Calculated properties

- α-Ga₂O₃ (R-3c) doped with Zr on 1.56% of the Ga sites (6.5×10²⁰ cm⁻³), neutral dopants in a periodic supercell, undoped r2SCAN lattice parameters: r2SCAN (remark: not checked against measurements) mean linear strain ε_lin if the fixed-cell constraint were released 0.309 %, stress-free strain along c 0.283 %, relative linear expansion perpendicular to c expected on cell optimization 0.322 %, dopant lattice expansion coefficient β = (Δa/a)/N 4.77 Å3, calculated lattice-strain contribution to the doping-induced band gap change -0.104 eV
- InGaZnO4 (R3m) with Lu on 11.1% of the Zn sites (1.4×10²¹ cm⁻³), crystal with Ga and Zn in separate layers, periodic array of neutral dopants, at the undoped r2SCAN lattice: r2SCAN (remark: not checked against measurements) mean linear strain ε_lin if the fixed-cell constraint were released 0.526 %, stress-free strain along c 0.777 %, relative linear expansion perpendicular to c expected on cell optimization 0.400 %, dopant lattice expansion coefficient β = (Δa/a)/N 3.86 Å3, calculated lattice-strain contribution to the doping-induced band gap change -0.067 eV